Formula; System; Method; Remark; Result
reaction Al(acac)(CH3)* → Al(acac)* + CH3* on Ni(111); acac: acetylacetonate; rev-vdW-DF2; the barrier may be too low, as DFT didn't follow the whole path; "dTS(Al-C), breaking bond 2.69 Å; magnitude of the imaginary frequency at the transition state in the rigid-slab approximation 139 cm⁻¹; q_Bader(ads) at the TS 0.37 e; ΔZPE‡ (forward) -0.03 eV"
the gas-phase reaction [GaMe]2 → 2 GaMe; -; a collision-limit estimate on PBE0-D3(BJ); not checked against measurements; "log10(k∞,max/s⁻¹) at 200 °C 11.7; log10(k∞,max/s⁻¹) at 300 °C 12.5; log10(k∞,max/s⁻¹) at 400 °C 13.0"
reaction Al(acac)* → Al* + acac* on Al/Ir-terminated IrAl(110); acac: acetylacetonate; r²SCAN+rVV10//rev-vdW-DF2; this method puts whole depositions too far uphill; reaction energy E_rxn, non-interacting separate adsorbates 1.50 eV
the reaction CH3C(CH2)N* + O* → CH3C(CH)N* + OH* on Co(0001); -; rev-vdW-DF2; -; "dTS(C-H), breaking bond 1.46 Å; length of the forming H-O bond in the transition state 1.26 Å; magnitude of the imaginary frequency at the transition state in the rigid-slab approximation 1507 cm⁻¹; q_Bader(ads) at the TS -1.66 e; ΔZPE‡ (forward) -0.14 eV"